* CuPt-ordered In0.5Al0.5P, (11-20) surface, film thickness 6.1 Å: PBE surface energy σ 0.74 J/m2
* TaNbP2 (Imm2), (100) surface, 10.0 Å film: PBE surface energy σ 2.70 J/m2
* zinc-blende BP, (110) surface, film thickness 11.3 Å: PBEsol (remark: doubtful: it includes the strain energy of another functional's geometry) surface energy σ 2.18 J/m2
* C40 VSi2 (P6222), (0001) surface, 8.4 Å film: PET-OMat-S (machine-learned potential) surface energy σ 1.98 J/m2
* Pb3SeTe2 (P-3m1, #164), (11-20) surface, film thickness 4.6 Å: PET-MAD-S 1.6 (machine-learned potential) surface energy σ 0.22 J/m2
* L12 AlCu3 (Pm-3m), (111) surface, 4.3 Å film: EAM (force field) surface energy σ 1.40 J/m2
* ordered In0.5Ga0.5N (P3m1, #156), (11-20) surface, film thickness 8.4 Å: revPBE+D3(BJ) (remark: doubtful: it includes the strain energy of another functional's geometry) surface energy σ 1.68 J/m2
* β-GaN, (110) surface, film thickness 8.0 Å: PBE surface energy σ 1.71 J/m2
* PtNiSi (F-43m), (110) surface, 3.9 Å film: PBEsol surface energy σ 1.82 J/m2
* ordered AlP0.2As0.8 (Imm2, #44), (100) surface, film thickness 4.0 Å: r2SCAN (remark: doubtful: it includes the strain energy of another functional's geometry) surface energy σ 0.71 J/m2
* LaYO3 (P3m1, #156), (11-20) surface, film thickness 3.8 Å: rev-vdW-DF2 surface energy σ 1.18 J/m2
* AgLiCl2 (R-3m, #166), (10-10) surface, film thickness 7.5 Å: r2SCAN surface energy σ 0.34 J/m2
* Li3Sb (P63/mmc, #194), (11-20) surface, film thickness 11.4 Å: PBE (remark: doubtful: it includes the strain energy of another functional's geometry) surface energy σ 0.65 J/m2
* wurtzite CdS (P63mc), (10-10) surface, 10.7 Å film: SevenNet-l3i5 (machine-learned potential) surface energy σ 0.30 J/m2
* fcc Cu, (110) surface, film thickness 3.8 Å: EAM (force field) surface energy σ 1.42 J/m2 [experimental value: Cu (fcc, Fm-3m): mean surface energy 1.75 J/m²]
* Nb2O5 (Pmmn, #59), (010) surface, film thickness 6.4 Å: LDA surface energy σ 0.89 J/m2
* MgSnN2 (P3m1, #156), (11-20) surface, film thickness 5.2 Å: PBE surface energy σ 1.33 J/m2
* β-Ge3N4, (0001) surface, film thickness 6.2 Å: WC (remark: doubtful: it includes the strain energy of another functional's geometry) surface energy σ 2.06 J/m2
* monoclinic ZrO2 (P21/c), (001) surface, 10.6 Å film: LDA (remark: doubtful: it includes the strain energy of another functional's geometry) surface energy σ 1.83 J/m2 [experimental value: ZrO2 (monoclinic, P21/c): mean surface energy 1.9 J/m² (surface enthalpy, derived from calorimetric data)]
* ordered Sc0.5In0.5N (C2/m, #12), (100) surface, film thickness 6.8 Å: PBE (remark: doubtful: it includes the strain energy of another functional's geometry) surface energy σ 0.75 J/m2
* ζ-Fe2N, (001) surface, film thickness 7.1 Å: PET-OMat-S (machine-learned potential) surface energy σ 1.71 J/m2
* ordered Ga0.5Al0.5P (Pmn21, #31), (100) surface, film thickness 3.8 Å: MACE-MPA-0+D3(BJ) (machine-learned potential) surface energy σ 0.93 J/m2
* HfTi2N3 (I4/mmm, #139), (110) surface, film thickness 6.5 Å: r2SCAN+rVV10 (remark: doubtful: it includes the strain energy of another functional's geometry) surface energy σ 1.84 J/m2
* BaSn (Cmcm, #63), (001) surface, film thickness 9.5 Å: PET-OMat-S (machine-learned potential) surface energy σ 0.46 J/m2